- gaseous IrO2F, name: fluorodioxoiridium: binary-encounter-Bethe (BEB) theory on G0W0 levels//ωB97X-D3(BJ) (remark: not checked against measurements) total electron-impact ionization cross section at 100 eV 9.03 Å², total electron-impact ionization cross section at 200 eV 7.92 Å², total electron-impact ionization cross section at 500 eV 5.06 Å², total electron-impact ionization cross section at 1000 eV 3.18 Å²
- gaseous Ge(tBu)Cl3, name: (tert-butyl)trichlorogermane: binary-encounter-Bethe (BEB) theory on G0W0 levels//ωB97X-D3(BJ) (remark: not checked against measurements) total electron-impact ionization cross section at 100 eV 23.6 Å², total electron-impact ionization cross section at 200 eV 18.2 Å², total electron-impact ionization cross section at 500 eV 10.4 Å², total electron-impact ionization cross section at 1000 eV 6.26 Å²
- gaseous IrF3(OH), name: trifluoro(hydroxo)iridium: binary-encounter-Bethe (BEB) theory on G0W0 levels//ωB97X-D3(BJ) (remark: not checked against measurements) total electron-impact ionization cross section at 100 eV 10.6 Å², total electron-impact ionization cross section at 200 eV 9.49 Å², total electron-impact ionization cross section at 500 eV 6.17 Å², total electron-impact ionization cross section at 1000 eV 3.90 Å²
- gaseous GaH2(OEt), name: ethoxodihydridogallium: binary-encounter-Bethe (BEB) theory on G0W0 levels//ωB97X-D3(BJ) (remark: not checked against measurements) total electron-impact ionization cross section at 100 eV 11.3 Å², total electron-impact ionization cross section at 200 eV 9.33 Å², total electron-impact ionization cross section at 500 eV 5.77 Å², total electron-impact ionization cross section at 1000 eV 3.62 Å²
- gaseous NiCl2(C2H4), name: dichloro(ethylene)nickel: binary-encounter-Bethe (BEB) theory on G0W0 levels//ωB97X-D3(BJ) (remark: not checked against measurements) total electron-impact ionization cross section at 100 eV 14.7 Å², total electron-impact ionization cross section at 200 eV 12.2 Å², total electron-impact ionization cross section at 500 eV 7.53 Å², total electron-impact ionization cross section at 1000 eV 4.69 Å²
- gaseous SiMe3(OEt), name: ethoxytrimethylsilane: binary-encounter-Bethe (BEB) theory on G0W0 levels//ωB97X-D3(BJ) (remark: not checked against measurements) total electron-impact ionization cross section at 100 eV 19.9 Å², total electron-impact ionization cross section at 200 eV 15.7 Å², total electron-impact ionization cross section at 500 eV 9.14 Å², total electron-impact ionization cross section at 1000 eV 5.52 Å²
- gaseous Al(nPr)Cl2, name: dichloro(propyl)aluminium: binary-encounter-Bethe (BEB) theory on G0W0 levels//ωB97X-D3(BJ) (remark: not checked against measurements) total electron-impact ionization cross section at 100 eV 17.5 Å², total electron-impact ionization cross section at 200 eV 13.4 Å², total electron-impact ionization cross section at 500 eV 7.69 Å², total electron-impact ionization cross section at 1000 eV 4.60 Å²
- gaseous Si(nPr)(OMe)3, name: trimethoxy(propyl)silane: binary-encounter-Bethe (BEB) theory on G0W0 levels//ωB97X-D3(BJ) (remark: not checked against measurements) total electron-impact ionization cross section at 100 eV 25.5 Å², total electron-impact ionization cross section at 200 eV 20.6 Å², total electron-impact ionization cross section at 500 eV 12.2 Å², total electron-impact ionization cross section at 1000 eV 7.45 Å²
- gaseous SiCl3(hfac), name: trichloro(hexafluoroacetylacetonato)silane: binary-encounter-Bethe (BEB) theory on G0W0 levels//ωB97X-D3(BJ) (remark: not checked against measurements) total electron-impact ionization cross section at 100 eV 28.9 Å², total electron-impact ionization cross section at 200 eV 24.8 Å², total electron-impact ionization cross section at 500 eV 15.5 Å², total electron-impact ionization cross section at 1000 eV 9.64 Å²
- gaseous HfF4(NHMe2), name: (dimethylamine)tetrafluorohafnium: binary-encounter-Bethe (BEB) theory on G0W0 levels//ωB97X-D3(BJ) (remark: not checked against measurements) total electron-impact ionization cross section at 100 eV 16.2 Å², total electron-impact ionization cross section at 200 eV 14.2 Å², total electron-impact ionization cross section at 500 eV 8.99 Å², total electron-impact ionization cross section at 1000 eV 5.62 Å²
- gaseous SiOClBr, name: bromochlorooxosilicon: binary-encounter-Bethe (BEB) theory on G0W0 levels//ωB97X-D3(BJ) (remark: not checked against measurements) total electron-impact ionization cross section at 100 eV 10.9 Å², total electron-impact ionization cross section at 200 eV 8.54 Å², total electron-impact ionization cross section at 500 eV 4.95 Å², total electron-impact ionization cross section at 1000 eV 2.98 Å²
- gaseous SnH2(OH)2, name: dihydridodihydroxotin: binary-encounter-Bethe (BEB) theory on G0W0 levels//ωB97X-D3(BJ) (remark: not checked against measurements) total electron-impact ionization cross section at 100 eV 8.32 Å², total electron-impact ionization cross section at 200 eV 6.76 Å², total electron-impact ionization cross section at 500 eV 4.04 Å², total electron-impact ionization cross section at 1000 eV 2.47 Å²
- gaseous C3F6, name: hexafluoropropene: binary-encounter-Bethe (BEB) theory on G0W0 levels//ωB97X-D3(BJ) (remark: not checked against measurements) total electron-impact ionization cross section at 100 eV 11.3 Å², total electron-impact ionization cross section at 200 eV 10.5 Å², total electron-impact ionization cross section at 500 eV 6.99 Å², total electron-impact ionization cross section at 1000 eV 4.47 Å²
- gaseous AcOtBu, name: tert-butyl acetate: binary-encounter-Bethe (BEB) theory on G0W0 levels//ωB97X-D3(BJ) (remark: not checked against measurements) total electron-impact ionization cross section at 100 eV 19.0 Å², total electron-impact ionization cross section at 200 eV 15.4 Å², total electron-impact ionization cross section at 500 eV 9.20 Å², total electron-impact ionization cross section at 1000 eV 5.61 Å²
- gaseous GaCl3(SMe2), name: trichloro(dimethyl sulfide)gallium: binary-encounter-Bethe (BEB) theory on G0W0 levels//ωB97X-D3(BJ) (remark: not checked against measurements) total electron-impact ionization cross section at 100 eV 21.6 Å², total electron-impact ionization cross section at 200 eV 17.0 Å², total electron-impact ionization cross section at 500 eV 10.0 Å², total electron-impact ionization cross section at 1000 eV 6.15 Å²
- gaseous CCl2Br2, name: dibromodichloromethane: binary-encounter-Bethe (BEB) theory on G0W0 levels//ωB97X-D3(BJ) (remark: not checked against measurements) total electron-impact ionization cross section at 100 eV 15.9 Å², total electron-impact ionization cross section at 200 eV 12.1 Å², total electron-impact ionization cross section at 500 eV 6.86 Å², total electron-impact ionization cross section at 1000 eV 4.09 Å²